DFT results

We ran ωB97X-D3(BJ) on gaseous RhF(NH2) (name: amidofluororhodium) (remark: a ground state's spin is unsure) and found that its charge on the Rh atom from Hirshfeld population analysis (HPA) is 0.50 e, its charge on the F atom from Hirshfeld population analysis (HPA) is -0.36 e, its net Hirshfeld charge on the amido (NH2) group is -0.13 e, its Hirshfeld spin density on Rh is 2.39, its Hirshfeld spin density on F is 0.20 and its sum of Hirshfeld atomic spin populations over the amido ligand is 0.41.
When wz-AlN with a cation-site La concentration of 33.3% (zero stress, one Al32La16N48 special quasirandom structure (SQS)) is calculated with r2SCAN (remark: the same calculation in r2SCAN+rVV10 missed its lab check), the thickness coupling coefficient kt² is 3.0 %.
When LuNi2Al3 in P6/mmm, hexagonal (r2SCAN lattice parameters and atomic positions) is calculated with HSE06 + Boltzmann transport with a constant mean free path (remark: the same calculation in r2SCAN missed its lab check; the mean Hall coefficient's sign depends on the scattering that is assumed), the initial slope dρ_H/dB of the ordinary Hall resistivity for B ∥ a at 295 K (negative if electron-like) is 1.20 ×10⁻¹⁰ m³/C, the low-field ordinary Hall coefficient RH at 295 K for B ∥ c is -11.8 ×10⁻¹⁰ m³/C and the ordinary Hall effect (OHE) coefficient averaged over orientations at 295 K (weak field, negative for electrons) is -3.13 ×10⁻¹⁰ m³/C.
We ran B3LYP-D4/C-PCM with 12 explicit outer waters on [Mn(C2H7NO)(H2O)4]2+ in water (octahedral, sextet, ligand bound by 1 alcohol OH and 1 amine N, protonated at coordinated alcohol O; ligand, in any protonation state: ethanolamine) (remark: a structure keeps a stray imaginary mode) and found that its Mn–N(ligand amine) distance (mean) is 2.250 Å, its mean bond length from Mn to the ligand's alcohol OH is 2.292 Å, its mean Mn–O(H2O) bond length is 2.228 Å, its number of hydrogen bonds donated to outer-sphere water molecules is 9 and its number of HOH···solute hydrogen bonds from the outer waters is 4.
When an isolated Sn⁰–I⁰ atom pair (lowest-energy electronic solution found, vs. two non-interacting atoms) is calculated with scalar-relativistic r2SCAN (remark: not checked against measurements), the pair interaction energy at an interatomic distance of 0.35 Å is 9626.9 eV, the pair interaction energy at an interatomic distance of 0.4 Å is 6739.4 eV, the pair interaction energy at an interatomic distance of 0.45 Å is 4886.3 eV, the pair interaction energy at an interatomic distance of 0.5 Å is 3619.3 eV, the pair interaction energy at an interatomic distance of 0.6 Å is 2044.8 eV and the pair interaction energy at an interatomic distance of 0.7 Å is 1203.9 eV.
When O vacancy in a-InGaZnO4 (quench rate 270 K/ps) (mean over O sites with In1Ga2Zn1 coordination) is calculated with r2SCAN (remark: a learned potential made the glass; not checked against measurements), the relative energy with respect to the average oxygen site, charge +2 is 0.00 eV.
When Si on O's site in tetragonal BaTiO3 in P4mm (on the 1b site with 2 Ti neighbours at a mean 2.05 Å) is calculated with r2SCAN (remark: the perfect host is probably unstable at 0 K), the Bader charge on Si for defect charge state q = +4 is 2.51 e and the Bader charge on Si for defect charge state q = +2 is 1.11 e.
When the reaction COH* → OH* + C* on Ru(0001) precovered with 9.8 O per nm² (1.02 nm² cell) is calculated with rev-vdW-DF2 (remark: not checked against measurements), the reaction energy for separately adsorbed reactants and products is 1.08 eV.
When the elementary step CH3CHNCH3* → CH3CNCH3* + H* on the Si-terminated (011) surface of MnP-type RhSi (axes b < a < c) is calculated with harmonic transition-state theory on RPBE//rev-vdW-DF2, the log₁₀ of the forward rate constant kf (s⁻¹) at 200 °C is 3.7, the log₁₀ of the forward rate constant kf (s⁻¹) at 300 °C is 5.2, the log₁₀ of the forward rate constant kf (s⁻¹) at 400 °C is 6.2, the log10 of the site-normalized backward rate constant in s⁻¹ at unit coverages, 300 °C is 5.6 and the log10 of the reactive sticking probability at 300 °C is -7.1.
When gaseous Cl2O (name: dichlorine monoxide) is calculated with ωB97X-D3(BJ), the distance from the oxygen centre to a ligand chlorine atom is 1.681 Å and the θ(Cl–O–Cl) is 112 °.
We ran r2SCAN-D4//ωB97X-D3(BJ) on the polar dissociation of an isolated MoCl(CO)2 molecule to Mo(CO)2⁺ and Cl⁻ by electron impact (remark: not checked against measurements; a ground state's spin is unsure) and found that its thermodynamic threshold (T = 0 K) is 8.07 eV.
When the surface-bound P atom on the Si-terminated CoSi2(111) slab (phosphorus coverage of 2.0 nm⁻², most stable position) is calculated with r2SCAN+rVV10 on rescaled rev-vdW-DF2 geometries (remark: the same calculation in rev-vdW-DF2 missed its lab check on pure metals; the thin clean slab is slightly more stable with its upper planes slid), the adsorption energy of P relative to gas-phase PH3 − 3/2 H2 (negative = exothermic) is -0.55 eV.